DFT results

## trigonal S3TaTeW (space group P3m1), Cl at the S position (Cl_S) (site 3 of 3), doped with 16.7% chlorine
optB88-vdW results
remark: doubtful
density of states within about 0.4 eV of the Fermi energy: 0.215 states/eV per atom

## orthorhombic niobium monocarbide (NbC) (space group Immm)
PBEsol results
density of states within about 0.4 eV of the Fermi energy: 0.368 states/eV per atom

## trigonal CrHfN3Zr (space group P3m1), neutral native N interstitial (N_i), supercell of 36 atoms
PBE results
density of states within about 0.4 eV of the Fermi energy: 0.284 states/eV per atom
spin polarization P close to the Fermi level: 9.38 %
total magnetic moment per cell: 0.826 μB
maximum atom-resolved spin moment: 2.087 μB

## hexagonal AuGaO2 (space group P63/mmc), neutral Ga vacancy (V_Ga), supercell of 32 atoms
PBE results
remark: doubtful
density of states within about 0.4 eV of the Fermi energy: 0.360 states/eV per atom

## HfWN (space group P31m), neutral Hf interstitial, 27-atom cell
LDA results
density of states within about 0.4 eV of the Fermi energy: 0.370 states/eV per atom

## trigonal Ge2Ni5Pt3Si2 (space group P3m1), Zn at the Pt position (Zn_Pt) (next to 3 Ge, 3 Ni, 3 Pt and 1 Si), doped with 11.1% zinc
PBEsol results
density of states within about 0.4 eV of the Fermi energy: 0.380 states/eV per atom

## ZrSi2 (space group Cmcm)
PBE results
density of states within about 0.4 eV of the Fermi energy: 0.253 states/eV per atom

## TaWS2Se2 (space group P3m1), neutral Ta-on-W antisite, 24-atom cell
revPBE results
density of states within about 0.4 eV of the Fermi energy: 0.472 states/eV per atom

## trigonal NbSSe3W (space group P3m1)
LDA results
remark: doubtful
density of states within about 0.4 eV of the Fermi energy: 0.406 states/eV per atom

## hexagonal PtSbSr (space group P-6m2), Sn at the Sb position (Sn_Sb), doped with 12.5% tin, biaxially strained by +0.75% in the ordered crystal's own (0001) plane
PBEsol results
density of states within about 0.4 eV of the Fermi energy: 0.479 states/eV per atom

## Hf2ZrTiN4 (space group P2/m), Nb substituting for Ti, 1 in 4
PBE results
density of states within about 0.4 eV of the Fermi energy: 0.383 states/eV per atom

## trigonal CGe5Si2 (space group P3m1)
PBE results
density of states within about 0.4 eV of the Fermi energy: 0.110 states/eV per atom